First-principles data

CsRbAg6TeS3 (space group #8) was studied in hybrid DFT (HSE06), where its theoretical band gap equals 2.82 eV.

Within hybrid DFT (HSE06), the (110) facet of Sr4CaO5 (space group #87) (5.6-Å-thick slab) is found to have a theoretical band gap of 3.03 eV.

Within optB88-vdW, BaTa2Se6 (space group #12) is found to have a hole effective mass mh* harmonically averaged over directions of 0.389 m₀.

Within PET-OMat-S (machine-learned potential), Nb4Mn4Ni4AlGa3 (space group #215) is found to have a ΔEf of -0.20 eV atom⁻¹.

Y2Ag2Mg3 (space group C2/m) was studied in DFT (PBEsol), where its transverse sound velocity vt of the polycrystalline aggregate equals 2.319 km s⁻¹ and its θD from the mean sound velocity equals 272.6 K.

LiThNSe (space group #166) was studied in hybrid DFT (HSE06), where its theoretical largest energy gap near the Fermi level equals 2.768 eV and its theoretical E_LUMO − E_HOMO equals 2.768 eV.

Neutral Ga_{Cu} in InCuGa2O4 (space group #12) (32-atom supercell, referenced to the pure elements) was studied in r2SCAN+SOC (remark: doubtful: it includes the strain energy of another functional's geometry), where its E_form equals -0.72 eV.

Within r2SCAN+D3(BJ), Sb_{Cd} (site 4 of 4) in Cd4Zn3Te7 (space group #44) (on 1 of 8 sublattice sites) is found to have a theoretical E_LUMO − E_HOMO of 0.277 eV.

Within DFT (PBEsol), the (100) surface of BeCd3S4 (space group I-42m) (5.6 Å film) is found to have an EA of 5.10 eV.

Within SevenNet-l3i5 (machine-learned potential), neutral Vac_{Cd} (site 4 of 4) in Cd2HgTe3 (space group #156) (36-atom supercell, referenced to the pure elements) is found to have an E_form of 1.47 eV.

Within MS-PBEl, Sr2Pd4Zn3Al (space group P-4m2) is found to have an electronic density of states near the Fermi level (within about 0.4 eV) of 0.396 states/eV per atom.

Within HSE06+D3(BJ), a 2D sheet of NbMoS3Se (space group #8) (1-layer) (remark: doubtful: this k-mesh is coarse for a metal) is found to have a valence band maximum below the vacuum level of 6.19 eV.